DFT results

1. monoclinic SnPbPBr [P2/m]: GGA-PBE E_form -0.36 eV atom⁻¹
2. orthorhombic Pd4Pt2Si3 [Amm2]: SevenNet-l3i5 (machine-learned potential) E_form -0.71 eV atom⁻¹
3. orthorhombic TaMoSe4 [Pmmn]: optB88-vdW (remark: doubtful: it includes the strain energy of another functional's geometry) E_form -0.72 eV atom⁻¹
4. trigonal Ir2AlSi2 [P-3m1]: GGA-PBE (remark: doubtful: it includes the strain energy of another functional's geometry) E_form -0.59 eV atom⁻¹
5. trigonal Li2SnF6 [P-31m]: GGA-PBE E_form -2.73 eV atom⁻¹
6. wurtzite InAs: MACE-MPA-0 (machine-learned potential) E_form -0.26 eV atom⁻¹; vs expt.: InAs (F-43m): formation enthalpy = -58.6 kJ/mol (298 K)
7. IrCuAl4 [I422]: MACE-MPA-0 (machine-learned potential) E_form -0.47 eV atom⁻¹
8. PdTa2S4TeSe [Cm]: PBE+D3(BJ) E_form -0.79 eV atom⁻¹
9. orthorhombic PdNiGeSi [Pmn2_1]: GGA-PBEsol (remark: doubtful: it includes the strain energy of another functional's geometry) E_form -0.47 eV atom⁻¹
10. hexagonal CrTaC2 [P-6]: DFT-LDA E_form 0.12 eV atom⁻¹
11. Zn3CdSe4 [I-42m]: r2SCAN+D4 E_form -0.61 eV atom⁻¹
12. marcasite CrSb2: GGA-PBE (remark: not the ground state) E_form 0.10 eV atom⁻¹
13. trigonal Al2AsBi [P3m1]: GGA-PBEsol E_form -0.10 eV atom⁻¹
14. rhombohedral GeGa2Te4 [R3m], nanosheet, 1-layer-thick film: DFT-LDA (remark: doubtful: it includes the strain energy of another functional's geometry) E_form -0.13 eV atom⁻¹
15. SnSi2S6 [C2]: MACE-MPA-0 (machine-learned potential) E_form -0.47 eV atom⁻¹
16. tetragonal TaTiRu2 [P4/mmm]: PET-OMat-S (machine-learned potential) E_form -0.53 eV atom⁻¹
17. cubic LiAu3 [Pm-3m]: GGA-PBEsol E_form -0.37 eV atom⁻¹
18. monoclinic Ga6PN5 [Cm]: SevenNet-l3i5 (machine-learned potential) E_form -0.32 eV atom⁻¹
19. monoclinic Li2Ga2SeS3 [Cm]: GGA-PBEsol E_form -0.85 eV atom⁻¹
20. monoclinic In3Ga5Al2Sb10 [Pm]: GGA-PBE E_form -0.13 eV atom⁻¹
21. ZrSnS4 [P2/m], sheet, 1 layer: rVV10 E_form -0.95 eV atom⁻¹
22. HfZr2N3 [I4/mmm]: GGA-PBEsol (remark: doubtful: it includes the strain energy of another functional's geometry) E_form -1.96 eV atom⁻¹
23. Pb2ZrTiO6 [Pmm2]: MACE-MPA-0+D3(BJ) (machine-learned potential) E_form -2.57 eV atom⁻¹
24. monoclinic Bi3SbTe6 [Pm], nanosheet, 1-layer-thick film: r2SCAN+D3(BJ) (remark: doubtful: it includes the strain energy of another functional's geometry) E_form -0.17 eV atom⁻¹
25. orthorhombic BaSrCoMnO5 [Pmmm]: GGA-PBE E_form -2.00 eV atom⁻¹
26. tetragonal PtNiSi2 [P4mm]: r2SCAN+rVV10 (remark: doubtful: it includes the strain energy of another functional's geometry) E_form -0.48 eV atom⁻¹
27. rhombohedral GeSi4C4Sn [R3m]: MS2 (remark: doubtful: it includes the strain energy of another functional's geometry) E_form 0.30 eV atom⁻¹
28. orthorhombic TiRuO4 [Cmmm]: SevenNet-0 (machine-learned potential) E_form -1.98 eV atom⁻¹
29. orthorhombic CoNiSi2 [Pmm2]: PET-OMat-S (machine-learned potential) E_form -0.45 eV atom⁻¹
30. triclinic Y2TaNbO8 [P1]: LAK (remark: doubtful: it includes the strain energy of another functional's geometry) E_form -3.49 eV atom⁻¹
31. monoclinic NbMoS4 [Cm]: optB88-vdW E_form -1.21 eV atom⁻¹
32. monoclinic Hg5Se2Te3 [C2]: PET-OMat-S+D3(BJ) (machine-learned potential) E_form -0.11 eV atom⁻¹